Si₂CN₄ (space group Aea2), Cl_N, on the 8b site with 1 C neighbours at a mean 1.21 Å by r²SCAN with HSE06 band edges → zero phonon line (electron capture at charge +2) 5.00 eV, relaxation energy (electron capture at charge +2) 2.94 eV, mean phonon energy (electron capture at charge +2) 61 meV, classical barrier to nonradiative capture (electron capture at charge +2) 0.36 eV, emission width at 300 K (electron capture at charge +2) 1.10 eV
MgO (magnesium oxide) (space group Fm3̄m), As_Mg by DD-RSH-CAM → zero phonon line (hole capture at charge 0) 6.57 eV, relaxation energy (hole capture at charge 0) 1.98 eV, mean phonon energy (hole capture at charge 0) 67 meV, lower bound on the Huang Rhys factor (hole capture at charge 0) 29.7, classical barrier to nonradiative capture (hole capture at charge 0) 2.66 eV, emission peak if radiative (hole capture at charge 0) 4.59 eV
ordered In₀.₁₂₅Al₀.₈₇₅N (space group Cm), Be_In, an ordered alloy by r²SCAN with HSE06 band edges + a polaron self-interaction correction (remark: this method missed its lab check on levels) → zero phonon line (electron capture at charge 0) 3.21 eV, relaxation energy (electron capture at charge 0) 1.07 eV, mean phonon energy (electron capture at charge 0) 63 meV, lower bound on the Huang Rhys factor (electron capture at charge 0) 16.9, classical barrier to nonradiative capture (electron capture at charge 0) 1.07 eV, emission width at 300 K (electron capture at charge 0) 0.67 eV
t-ZrO₂, Ru_Zr by DD-RSH-CAM → zero phonon line (hole capture at charge -1) 3.58 eV, relaxation energy (hole capture at charge -1) 1.02 eV, mean phonon energy (hole capture at charge -1) 66 meV, lower bound on the Huang Rhys factor (hole capture at charge -1) 15.4, classical barrier to nonradiative capture (hole capture at charge -1) 1.61 eV, emission peak if radiative (hole capture at charge -1) 2.56 eV